DFT results

PBEsol+DMFT gives C1 Co1 Er1 [P4₂/mmc] (under uniaxial strain of +0.8% in the [100] direction) a long-time d-shell moment in the paramagnet (maximum over sites) of 0.623 μ_B, a largest instantaneous d-electron local moment of 1.541 μ_B and a m*/m_band of 2.108. PBEsol+DMFT predicts that Fe3 Ga1 N1 [Cmcm] (+0.5% isotropic strain within the (001) plane) has a long-time d-shell moment in the paramagnet (maximum over sites) of 1.730 μ_B, a largest instantaneous d-electron local moment of 2.305 μ_B and a m*/m_band of 3.542. PBEsol+DMFT predicts that Cu6 Fe2 S8 Sn1 [P-4m2] (-1.5% isotropic strain within the (001) plane) (remark: not the ground state) has a long-time d-shell moment in the paramagnet (maximum over sites) of 2.769 μ_B and a largest instantaneous d-electron local moment of 2.960 μ_B. PBEsol+DMFT predicts that Ca1 Fe1 O1 S1 [P2₁] (same cell size and shape as CaFeOSe) has a long-time d-shell moment in the paramagnet (maximum over sites) of 3.812 μ_B and a largest instantaneous d-electron local moment of 3.839 μ_B. PBEsol+DMFT gives Mo1 Nb12 W3 [I4/mmm] (+1% biaxial (001) strain at constant perpendicular cell length) a long-time d-shell moment in the paramagnet (maximum over sites) of 0.135 μ_B, a largest instantaneous d-electron local moment of 1.771 μ_B and a m*/m_band of 1.093. PBEsol+DMFT gives Co2 Ni1 [Fd-3m] a long-time d-shell moment in the paramagnet (maximum over sites) of 0.937 μ_B, a largest instantaneous d-electron local moment of 1.619 μ_B and a m*/m_band of 2.648. PBEsol+DMFT gives Ba1 Fe1 O8 S2 [P-3m1] a long-time d-shell moment in the paramagnet (maximum over sites) of 3.871 μ_B and a largest instantaneous d-electron local moment of 3.888 μ_B. PBEsol+DMFT predicts that YNiGe2 [Cmcm] (+1% biaxial strain in the (010) plane) has a long-time d-shell moment in the paramagnet (maximum over sites) of 0.045 μ_B, a largest instantaneous d-electron local moment of 0.976 μ_B and a m*/m_band of 1.086. PBEsol+DMFT gives LuCoNiAs2 [P4/nmm] (on the lattice of LaCoNiAs2) a long-time d-shell moment in the paramagnet (maximum over sites) of 0.173 μ_B, a largest instantaneous d-electron local moment of 1.385 μ_B and a m*/m_band of 1.333. PBEsol+DMFT gives Al1 Mn2 [I4/mmm] (-1% isotropic strain within the (110) plane) a long-time d-shell moment in the paramagnet (maximum over sites) of 0.336 μ_B, a largest instantaneous d-electron local moment of 1.990 μ_B and a m*/m_band of 1.462. PBEsol+DMFT predicts that HfTi2N [Cmc21] has a long-time d-shell moment in the paramagnet (maximum over sites) of 0.146 μ_B, a largest instantaneous d-electron local moment of 1.613 μ_B and a m*/m_band of 1.170. PBEsol+DMFT predicts that La1 Ni1 Si1 Sn1 [Cmcm] (sheared by +5.4% between the [100] and [010] axes) has a long-time d-shell moment in the paramagnet (maximum over sites) of 0.043 μ_B, a largest instantaneous d-electron local moment of 0.986 μ_B and a m*/m_band of 1.096. PBEsol+DMFT gives Co7Pt [Fm-3m] (+2% biaxial strain in the (001) plane) a long-time d-shell moment in the paramagnet (maximum over sites) of 1.068 μ_B, a largest instantaneous d-electron local moment of 1.720 μ_B and a m*/m_band of 2.527. PBEsol+DMFT gives MgNbCo4Ga2 [P4/mmm] a long-time d-shell moment in the paramagnet (maximum over sites) of 0.306 μ_B, a largest instantaneous d-electron local moment of 1.692 μ_B and a m*/m_band of 1.617. PBEsol+DMFT gives Ge1 Mn2 Si1 Y1 [I4mm] a long-time d-shell moment in the paramagnet (maximum over sites) of 1.988 μ_B and a largest instantaneous d-electron local moment of 2.642 μ_B. PBEsol+DMFT gives Cu1 Mo1 Se3 Te1 [Pm] a long-time d-shell moment in the paramagnet (maximum over sites) of 0.242 μ_B, a largest instantaneous d-electron local moment of 1.814 μ_B and a m*/m_band of 1.101. PBEsol+DMFT gives Pd3 Rh3 Sc1 Y5 [Imm2] a long-time d-shell moment in the paramagnet (maximum over sites) of 0.045 μ_B, a largest instantaneous d-electron local moment of 1.175 μ_B and a m*/m_band of 1.036. PBEsol+DMFT predicts that Ca2 Cu3 Ge2 P2 Pd1 [C2] (+2.4% biaxial (001) strain at constant perpendicular cell length) has a long-time d-shell moment in the paramagnet (maximum over sites) of 0.014 μ_B, a largest instantaneous d-electron local moment of 0.669 μ_B and a m*/m_band of 1.003. PBEsol+DMFT gives 1T-VSe2 [P-3m1] (at 0.5 GPa) a long-time d-shell moment in the paramagnet (maximum over sites) of 0.643 μ_B, a largest instantaneous d-electron local moment of 1.944 μ_B and a m*/m_band of 1.627. PBEsol+DMFT predicts that In1 Pd6 Y2 [P-3m1] has a long-time d-shell moment in the paramagnet (maximum over sites) of 0.006 μ_B, a largest instantaneous d-electron local moment of 0.683 μ_B and a m*/m_band of 1.012. PBEsol+DMFT gives Ti3Au5 [P4/mmm] a long-time d-shell moment in the paramagnet (maximum over sites) of 0.437 μ_B, a largest instantaneous d-electron local moment of 1.700 μ_B and a m*/m_band of 1.410. PBEsol+DMFT predicts that Fe1 Ir3 Ta2 [Cmmm] (same cell size and shape as V₂FeIr₃) has a long-time d-shell moment in the paramagnet (maximum over sites) of 0.381 μ_B, a largest instantaneous d-electron local moment of 1.788 μ_B and a m*/m_band of 1.285. PBEsol+DMFT gives Fe1 N1 Ti2 [P6₃/mmc] a long-time d-shell moment in the paramagnet (maximum over sites) of 0.484 μ_B, a largest instantaneous d-electron local moment of 1.827 μ_B and a m*/m_band of 1.617. PBEsol+DMFT gives Co3BSn [Pm-3m] (+2.25% shear strain between [001] and [110]) a long-time d-shell moment in the paramagnet (maximum over sites) of 0.217 μ_B, a largest instantaneous d-electron local moment of 1.400 μ_B and a m*/m_band of 1.584.